Co2 Ti3(110) (P4/mmm), 4.2-Å-thick slab by PBEsol+DMFT -> largest paramagnetic-state d-shell local moment at long times 0.149 Bohr magnetons, largest unscreened (instantaneous) d-shell local moment 1.712 Bohr magnetons, quasiparticle mass renormalization 1.251
B1 Mn2 Rh6 (Fm3̄m) by PBEsol+DMFT -> largest paramagnetic-state d-shell local moment at long times 3.951 Bohr magnetons, largest unscreened (instantaneous) d-shell local moment 4.064 Bohr magnetons
B2 CoSi, Zn-on-Co substitution, 6.25% Zn doping by PBEsol+DMFT -> largest paramagnetic-state d-shell local moment at long times 0.273 Bohr magnetons, largest unscreened (instantaneous) d-shell local moment 1.320 Bohr magnetons
Mn3 Sb1, (111) surface slab, t ≈ 9 Å, outermost Mn atoms replaced with Fe by PBEsol+DMFT -> largest paramagnetic-state d-shell local moment at long times 2.389 Bohr magnetons, largest unscreened (instantaneous) d-shell local moment 2.903 Bohr magnetons
MnFeS3 (P21/m), (010) surface, 4.8 Å film by PBEsol+DMFT -> largest paramagnetic-state d-shell local moment at long times 1.843 Bohr magnetons, largest unscreened (instantaneous) d-shell local moment 2.551 Bohr magnetons
TiRuAl2 (F-43m), neutral Ru-on-Al antisite (next to 4 Al and 4 Ru), 32-atom cell by PBEsol+DMFT -> largest paramagnetic-state d-shell local moment at long times 0.563 Bohr magnetons, largest unscreened (instantaneous) d-shell local moment 1.623 Bohr magnetons
Ga1 Ge1 Mn1 (P4/nmm), Si-on-Ge substitution, on 1 of 8 sublattice sites by PBEsol+DMFT (remark: doubtful: the result may owe much to the strain of another method's geometry) -> largest paramagnetic-state d-shell local moment at long times 2.195 Bohr magnetons, largest unscreened (instantaneous) d-shell local moment 2.754 Bohr magnetons
Hf3 S10 V2 (C2/m) by PBEsol+DMFT -> largest paramagnetic-state d-shell local moment at long times 0.831 Bohr magnetons, largest unscreened (instantaneous) d-shell local moment 1.890 Bohr magnetons, quasiparticle mass renormalization 1.656
MoSSe (Pmma), sheet, 2 layers by PBEsol+DMFT -> largest paramagnetic-state d-shell local moment at long times 0.032 Bohr magnetons, largest unscreened (instantaneous) d-shell local moment 1.738 Bohr magnetons
Ag1 Co3 Ir2 (P3m1) by PBEsol+DMFT -> largest paramagnetic-state d-shell local moment at long times 0.805 Bohr magnetons, largest unscreened (instantaneous) d-shell local moment 1.639 Bohr magnetons, quasiparticle mass renormalization 2.064
Mg1 Mn1 Te2 (P4̄m2) by PBEsol+DMFT (remark: not the ground state) -> largest paramagnetic-state d-shell local moment at long times 4.803 Bohr magnetons, largest unscreened (instantaneous) d-shell local moment 4.823 Bohr magnetons
Mn2CrGeS6 (R3), neutral Mn vacancy (site 1 of 2), 30-atom cell by PBEsol+DMFT -> largest paramagnetic-state d-shell local moment at long times 4.036 Bohr magnetons, largest unscreened (instantaneous) d-shell local moment 4.144 Bohr magnetons
Sr2RuFeO6 (C2/m), neutral Ru vacancy, 40-atom cell by PBEsol+DMFT -> largest paramagnetic-state d-shell local moment at long times 3.573 Bohr magnetons, largest unscreened (instantaneous) d-shell local moment 3.737 Bohr magnetons
NiC4N6 (P42/mnm), Ga substituting for C, 1 in 16 by PBEsol+DMFT -> largest paramagnetic-state d-shell local moment at long times 1.780 Bohr magnetons, largest unscreened (instantaneous) d-shell local moment 1.852 Bohr magnetons
Co1 Si1 Zr1(001) (Pnma), 17.6-Å-thick slab by PBEsol+DMFT -> largest paramagnetic-state d-shell local moment at long times 0.274 Bohr magnetons, largest unscreened (instantaneous) d-shell local moment 1.419 Bohr magnetons, quasiparticle mass renormalization 1.233
RhBiSe (P213), (001) surface, 9.4 Å film by PBEsol+DMFT -> largest paramagnetic-state d-shell local moment at long times 0.037 Bohr magnetons, largest unscreened (instantaneous) d-shell local moment 1.195 Bohr magnetons
Fe1 Mn1 Ni3 Pt1(110) (P4mm), 3.7-Å-thick slab by PBEsol+DMFT -> largest paramagnetic-state d-shell local moment at long times 3.955 Bohr magnetons, largest unscreened (instantaneous) d-shell local moment 4.037 Bohr magnetons
Cr2 In1 Se4 (I4₁/amd), Cd-on-In substitution, on 1 of 4 sublattice sites by PBEsol+DMFT -> largest paramagnetic-state d-shell local moment at long times 3.447 Bohr magnetons, largest unscreened (instantaneous) d-shell local moment 3.639 Bohr magnetons
Mn1 Pt2 Zr1, (100) surface slab, slab thickness of about 8 Å by PBEsol+DMFT -> largest paramagnetic-state d-shell local moment at long times 3.818 Bohr magnetons, largest unscreened (instantaneous) d-shell local moment 3.912 Bohr magnetons
Ni2 P1 Te2 (P6₃/mmc), atomically thin sheet, thickness of 2 layers by PBEsol+DMFT -> largest paramagnetic-state d-shell local moment at long times 0.055 Bohr magnetons, largest unscreened (instantaneous) d-shell local moment 1.015 Bohr magnetons, quasiparticle mass renormalization 1.133
O5 Sc2 Ti1(001) (Cmcm), 15.0-Å-thick slab by PBEsol+DMFT -> largest paramagnetic-state d-shell local moment at long times 0.000 Bohr magnetons, largest unscreened (instantaneous) d-shell local moment 1.190 Bohr magnetons
Se5 Te1 V3 (Cm) by PBEsol+DMFT -> largest paramagnetic-state d-shell local moment at long times 0.589 Bohr magnetons, largest unscreened (instantaneous) d-shell local moment 1.945 Bohr magnetons, quasiparticle mass renormalization 1.445
Co4 Ni1 Si10 (I4/mmm), Ir-on-Co substitution (site 2 of 2), 12.5% Ir doping by PBEsol+DMFT -> largest paramagnetic-state d-shell local moment at long times 0.050 Bohr magnetons, largest unscreened (instantaneous) d-shell local moment 1.277 Bohr magnetons
Ag1 As1 K2 (Cmcm), Mn-on-Ag substitution, 25% Mn doping by PBEsol+DMFT -> largest paramagnetic-state d-shell local moment at long times 4.190 Bohr magnetons, largest unscreened (instantaneous) d-shell local moment 4.258 Bohr magnetons
WC-type MoC by PBEsol+DMFT -> largest paramagnetic-state d-shell local moment at long times 0.014 Bohr magnetons, largest unscreened (instantaneous) d-shell local moment 1.709 Bohr magnetons
Cu1 Fe1 Pt1(010) (Imm2), 9.1-Å-thick slab by PBEsol+DMFT -> largest paramagnetic-state d-shell local moment at long times 2.890 Bohr magnetons, largest unscreened (instantaneous) d-shell local moment 2.986 Bohr magnetons
B6 Sc2 Ti1 (P6/mmm) by PBEsol+DMFT -> largest paramagnetic-state d-shell local moment at long times 0.099 Bohr magnetons, largest unscreened (instantaneous) d-shell local moment 1.537 Bohr magnetons, quasiparticle mass renormalization 1.040
MoSTe (P-6m2), Bi substituting for Te, 1 in 8 by PBEsol+DMFT -> largest paramagnetic-state d-shell local moment at long times 0.137 Bohr magnetons, largest unscreened (instantaneous) d-shell local moment 1.782 Bohr magnetons
As1 Cr1 Se1 (P2₁3) by PBEsol+DMFT -> largest paramagnetic-state d-shell local moment at long times 3.337 Bohr magnetons, largest unscreened (instantaneous) d-shell local moment 3.545 Bohr magnetons
NiSe2O5 (C2/c), Ga substituting for Ni, 1 in 4 by PBEsol+DMFT -> largest paramagnetic-state d-shell local moment at long times 1.895 Bohr magnetons, largest unscreened (instantaneous) d-shell local moment 1.928 Bohr magnetons
L10 NiFe (P4/mmm) by PBEsol+DMFT -> largest paramagnetic-state d-shell local moment at long times 2.232 Bohr magnetons, largest unscreened (instantaneous) d-shell local moment 2.584 Bohr magnetons
Ag1 Fe2 Pd8(100) (C2/m), 6.6-Å-thick slab by PBEsol+DMFT -> largest paramagnetic-state d-shell local moment at long times 3.174 Bohr magnetons, largest unscreened (instantaneous) d-shell local moment 3.253 Bohr magnetons